Simulation summary

polar orthorhombic (Pca21) Hf0.5Zr0.5O2 with Ce on 6.25% of the cation sites, (111) film at -2% biaxial strain, one quasi-random Hf15Zr15Ce2O64 cell by r2SCAN+rVV10 → mean Bader charge on Ce atoms 2.41 e, mean Bader charge on Hf atoms 2.73 e, mean Bader charge on Zr atoms 2.69 e, mean Bader charge on O atoms -1.34 e
tetragonal P42/nmc ZrO2 with Ce substituting 6.25% of the cations, polar-phase (001) in-plane lattice, ε∥ = -3%, this phase in its lowest-energy epitaxial orientation, single quasirandom Zr30Ce2O64 supercell by r2SCAN+rVV10 → mean Bader charge on Ce atoms 2.41 e, mean Bader charge on Zr atoms 2.69 e, mean Bader charge on O atoms -1.34 e